Compound, Symmetry, Method, Result
WNbTa, C2/m, r2SCAN, bulk resistivity times mean free path along the axis where the product is largest 11.0 ×10⁻¹⁶ Ω m²
Mg6ZnGa2, Immm, r2SCAN, "occupation n_3d per Zn atom 10; zinc 3d band centre (filled states only, Fermi level at zero) -7.44 eV; occupation n_4s per Ga atom 1.7; gallium 4s band centre (filled states only, Fermi level at zero) -6.29 eV; occupation n_4p per Ga atom 3.8; gallium 4p band centre (filled states only, Fermi level at zero) -1.90 eV"
ZnBiO3, P-1, r2SCAN, occupation n_2p per O atom 5.1; DOS-weighted average of E − E_VBM over occupied O 2p states -2.87 eV
ScAg2Cs3Cl8, P-3m1, r²SCAN+rVV10, V/N 31.5 Å³ per atom
Be2YRbBr8, R-3, r²SCAN+rVV10, in-plane (ab) electron effective mass 2.1 m₀; m_e* along c 20 m₀
Zr2Rh3Zn, P-3m1, r2SCAN, L* value 71; CIELAB a* 2; colour coordinate b* -3; C*_ab 4
BiGa3(BO3)4, R32, r2SCAN, occupation n_6s per Bi atom 1.9; DOS-weighted average of E − E_VBM over occupied Bi 6s states -8.16 eV; occupation n_6p per Bi atom 1.2; DOS-weighted average of E − E_VBM over occupied Bi 6p states -4.27 eV; occupation n_4s per Ga atom 0.5; DOS-weighted average of E − E_VBM over occupied Ga 4s states -7.09 eV
PtNi8Co4, C2/m, r2SCAN, magnetization M 1.06 Bohr magnetons per atom